Formula  System  Method  Remark  Result
gas-phase reaction SiF3(OEt) → SiF2(OEt) + F  -  ωB97M-V//PBE0-D3(BJ)  -  bond strength as the dissociation enthalpy at T = 298 K 684.6 kJ/mol; free energy change ΔG for the reaction at 298 K, 1 bar 639 kJ/mol; free energy change ΔG for the reaction at 500 K, 1 bar 607 kJ/mol; free energy change ΔG for the reaction at 700 K, 1 bar 576 kJ/mol
gas-phase reaction ZnCl(OEt) → ZnCl + OEt  -  ωB97M(2)//PBE0-D3(BJ)  not checked against measurements  bond strength as the dissociation enthalpy at T = 298 K 349.3 kJ/mol
gas-phase reaction Hf(SiH3)Cl3 → Hf(SiH3)Cl2 + Cl  -  ωB97M-V//PBE0-D3(BJ)  not checked against measurements  bond strength as the dissociation enthalpy at T = 298 K 523.9 kJ/mol; free energy change ΔG for the reaction at 298 K, 1 bar 478 kJ/mol; free energy change ΔG for the reaction at 500 K, 1 bar 446 kJ/mol; free energy change ΔG for the reaction at 700 K, 1 bar 415 kJ/mol
the gas-phase reaction BiH2(OSiMe3) → BiH2 + OSiMe3  -  ωB97M-V//PBE0-D3(BJ)  not checked against measurements  bond strength as the dissociation enthalpy at T = 298 K 291.9 kJ/mol; free energy change ΔG for the reaction at 298 K, 1 bar 244 kJ/mol; free energy change ΔG for the reaction at 500 K, 1 bar 209 kJ/mol; free energy change ΔG for the reaction at 700 K, 1 bar 175 kJ/mol
gas-phase reaction LiCp → Li + Cp  -  PBE0-D3(BJ)  not checked against measurements  bond strength as the dissociation enthalpy at T = 298 K 348.1 kJ/mol; ΔS_rxn at 298 K and 1 bar 152 J/(mol K)
gas-phase reaction Ti(C5Me5)H3 → Ti(C5Me5)H2 + H  -  ωB97M-V//PBE0-D3(BJ)  not checked against measurements; a structure keeps a stray imaginary mode  bond strength as the dissociation enthalpy at T = 298 K 237.1 kJ/mol; free energy change ΔG for the reaction at 298 K, 1 bar 190 kJ/mol; free energy change ΔG for the reaction at 500 K, 1 bar 159 kJ/mol; free energy change ΔG for the reaction at 700 K, 1 bar 127 kJ/mol
gas-phase reaction InF → In + F  -  PBE0-D3(BJ)  not checked against measurements; spin-orbit coupling is treated only roughly  bond strength as the dissociation enthalpy at T = 298 K 507.4 kJ/mol; ΔS_rxn at 298 K and 1 bar 96 J/(mol K)
gas-phase reaction Mo(CO)5(thf) → Mo(CO)5 + THF  thf: tetrahydrofuran  ωB97M-V//PBE0-D3(BJ)  this method missed its lab check  bond strength as the dissociation enthalpy at T = 298 K 102.5 kJ/mol; free energy change ΔG for the reaction at 298 K, 1 bar 54 kJ/mol; free energy change ΔG for the reaction at 500 K, 1 bar 19 kJ/mol; free energy change ΔG for the reaction at 700 K, 1 bar -16 kJ/mol
the gas-phase reaction Al(NH2)3 → Al(NH2)2 + NH2  -  PBE0-D3(BJ)  not checked against measurements; a structure keeps a stray imaginary mode  bond strength as the dissociation enthalpy at T = 298 K 428.0 kJ/mol; ΔS_rxn at 298 K and 1 bar 163 J/(mol K)
gas-phase reaction InMe2 → InMe + Me  -  r²SCAN-D4//PBE0-D3(BJ)  not checked against measurements  bond strength as the dissociation enthalpy at T = 298 K 107.8 kJ/mol
gas-phase reaction AsMe2(SMe) → AsMe2 + SMe  -  PBE0-D3(BJ)  not checked against measurements  bond strength as the dissociation enthalpy at T = 298 K 252.1 kJ/mol; ΔS_rxn at 298 K and 1 bar 155 J/(mol K)
the gas-phase reaction Hf(OMe)3(OiPr) → Hf(OMe)3 + OiPr  -  ωB97M-V//PBE0-D3(BJ)  not checked against measurements  bond strength as the dissociation enthalpy at T = 298 K 493.0 kJ/mol; free energy change ΔG for the reaction at 298 K, 1 bar 432 kJ/mol; free energy change ΔG for the reaction at 500 K, 1 bar 386 kJ/mol; free energy change ΔG for the reaction at 700 K, 1 bar 340 kJ/mol